According to DFT (PBEsol), hexagonal gallium nitride (+3% biaxial strain parallel to (112̄0)) has a computed band gap of 1.2 eV. Experiment gives unstrained GaN (wurtzite, P63mc) a band gap of 3.39 eV (298 K). According to DFT (PBE), Mg2Hg3Zn3S8 (P3m1) has an energy of formation of -0.7 eV/atom. At the DFT (PBEsol) level, InScY₂N₄ (C2/m) (uniaxial strain ε = +1.2% along [001]) shows a lowest optical phonon at the zone centre (negative if imaginary) of 112.0 cm⁻¹ and a mean electronic relative permittivity of 9.525. According to r2SCAN+D3(BJ), BiSbBr (Cm) (remark: doubtful: the gap is so narrow that the bands may be inverted) has a mean electron mass of 0.32 m_e.